According to phonons at Γ and the response to a field (r2SCAN+U), NaCu2VO4 (I-42m) (temperature: 600, bands: hse06, carriers: holes, doping: 19) has an ε$_{static}$ as supplied to AMSET of 9.2 and an effective polar phonon frequency in energy units of 48 meV.
At the phonons at Γ and the response to a field (r2SCAN+rVV10) level, Tl$_2$GaAlTe$_4$ (I-42m, no. 121) (temperature: 600, bands: hse06, carriers: electrons, doping: 19) shows an ε$_{static}$ as supplied to AMSET of 29.8 and an effective polar phonon frequency in energy units of 9 meV.
At the phonons at Γ and the response to a field (r2SCAN+rVV10) level, alpha-As2Te3 (C2/m) (temperature: 600, bands: hse06, carriers: electrons, doping: 19) shows an ε$_{static}$ as supplied to AMSET of 90.2 and an effective polar phonon frequency in energy units of 16 meV.
At the phonons at Γ and the response to a field (r2SCAN+rVV10) level, HgZnAs4 (P41) (temperature: 600, bands: hse06, carriers: electrons, doping: 19) shows an ε$_{static}$ as supplied to AMSET of 15.0 and an effective polar phonon frequency in energy units of 12 meV.
According to phonons at Γ and the response to a field (r2SCAN), AgCu$_2$Sc$_3$Se$_6$ (C2/m, no. 12) has an ε$_{static}$ as supplied to AMSET of 20.1 and an effective polar phonon frequency in energy units of 29 meV.
According to phonons at Γ and the response to a field (r2SCAN+rVV10), RbIn$_5$Te$_8$ (I-4m2, no. 119) (temperature: 600, bands: hse06, carriers: holes, doping: 19) has an ε$_{static}$ as supplied to AMSET of 14.3 and an effective polar phonon frequency in energy units of 10 meV.
At the phonons at Γ and the response to a field (r2SCAN+rVV10) level, TlLaSe$_2$ (R-3m, no. 166) (temperature: 600, bands: hse06, carriers: holes, doping: 19) shows an ε$_{static}$ as supplied to AMSET of 19.6 and an effective polar phonon frequency in energy units of 19 meV.
At the phonons at Γ and the response to a field (r2SCAN+rVV10) level, LiGa$_6$Si (R-3m, no. 166) (temperature: 900, bands: hse06, carriers: electrons, doping: 19) shows an ε$_{static}$ as supplied to AMSET of 24.3 and an effective polar phonon frequency in energy units of 22 meV.